Task: estimate the r²SCAN result for C14H24Pb2 [C2/m] (remark: doubtful).
Answer: mean electron mass 2.82 m_e

Q: What does N12-SX give for Na2InGaSe4 [I-4]?
A: The mean electron mass is 0.25 m_e.

Q: What does rev-vdW-DF2 give for rhombohedral ordered In$_{0.75}$Ga$_{0.25}$Se$_{0.75}$S$_{0.25}$ [R3m] (sheared by +1.2% between the [11$\bar{2}$0] and [0001] axes) (remark: doubtful: the gap is so narrow that the bands may be inverted)?
A: The mean electron mass is 0.06 m_e.

Task: estimate the r2SCAN+rVV10 result for PbBi2O4 [C2/m] (remark: doubtful: it relaxed to a cell whose proportions differ from the given one's by over 8%).
Answer: mean electron mass 0.60 m_e

Task: estimate the TM result for trigonal lead cadmium selenide (PbCdSe$_{2}$) [P3m1].
Answer: mean electron mass 0.23 m_e

Q: What does r2SCAN+rVV10 give for orthorhombic ordered Mg$_{0.75}$Zn$_{0.25}$O [Cmmm]?
A: The mean electron mass is 0.33 m_e.

Q: What does mBEEF give for tetragonal lutetium silver sulfide (LuAgS$_{2}$) [I4$_{1}$md] (pressure: 6 GPa) (remark: doubtful: the result may have an error that comes from the set-up or the analysis)?
A: The mean electron mass is 0.40 m_e.

Q: What does r²SCAN give for monoclinic silver zinc indium sulfide (Ag$_{2}$ZnIn$_{2}$S$_{5}$) [Cm]?
A: The mean electron mass is 0.14 m_e.

As measured, Kr (solid, Fm-3m) at ambient pressure has an electron mass of 0.5 m_e (from Wannier series of methyl iodide impurity, impurity absorption spectra).
Task: estimate the LDA result for Kr [Fm-3m] (at 1.5 GPa).
Answer: mean electron mass 0.41 m_e

Task: estimate the r2SCAN-L result for tetragonal silver aluminum telluride (AgAlTe$_{2}$) [I$\bar{4}$2d] (+3% (100) biaxial strain, out-of-plane dimension fixed).
Answer: mean electron mass 0.13 m_e

Q: What does MS-PBEl give for tetragonal lead mercury oxide (Pb$_{4}$HgO$_{5}$) [I4/m]?
A: The mean electron mass is 0.33 m_e.

Q: What does GGA-PBEsol give for rhombohedral Ag$_{6}$AsPS$_{6}$ [R3] (pressure: 1.5 GPa)?
A: The mean electron mass is 0.46 m_e.

Q: What does GGA-PBEsol give for monoclinic mercury nitride (HgN$_{2}$) [C2/m]?
A: The mean electron mass is 0.16 m_e.

Task: estimate the HSEsol result for orthorhombic rubidium gallium telluride (RbGaTe$_{2}$) [Ama2].
Answer: mean electron mass 0.70 m_e

Task: estimate the r²SCAN result for rhombohedral AgSbSeS [R3m] (remark: doubtful: the gap is so narrow that the bands may be inverted).
Answer: mean electron mass 0.21 m_e

Q: What does r2SCAN+D3(BJ) give for C3H5NS2 [P-1] (at 4.5 GPa)?
A: The mean electron mass is 2.02 m_e.

In experiments on unstrained Si (phase not stated), the electron mass is 0.19 m_e (light electrons (smaller of two masses)).
Q: What does r²SCAN give for monoclinic Si [C2/m] ((010)-plane biaxial strain: +1.2%) (remark: doubtful: the k-points may have missed a band edge, or a crossing of bands)?
A: The mean electron mass is 0.30 m_e.

Q: What does rev-vdW-DF2 give for orthorhombic CN$_{2}$OSe$_{2}$ [P2$_{1}$2$_{1}$2$_{1}$] (pressure: 4 GPa) (remark: doubtful: the cell isn't fully relaxed)?
A: The mean electron mass is 0.95 m_e.

Task: estimate the r²SCAN result for CsRbNa2SeS [Amm2].
Answer: mean electron mass 0.28 m_e

Task: estimate the GGA-PBEsol result for wolframite-type ScTaO$_{4}$ (ε_[010] = +2.4%, uniaxial).
Answer: mean electron mass 1.53 m_e

Q: What does rVV10 give for Nb2Sn3S10 [C2/m] (+4.5% shear strain between [010] and [100])?
A: The mean electron mass is 1.52 m_e.

Q: What does r²SCAN give for triclinic C$_{4}$H$_{8}$N$_{10}$O$_{8}$ [P$\bar{1}$] (remark: doubtful)?
A: The mean electron mass is 4.39 m_e.

Task: estimate the TASK result for hexagonal lithium niobium oxide (LiNbO$_{2}$) [P6$_{3}$/mmc].
Answer: mean electron mass 1.50 m_e

Task: estimate the HLE17 result for Mg2AsN3 [Cmc21].
Answer: mean electron mass 0.34 m_e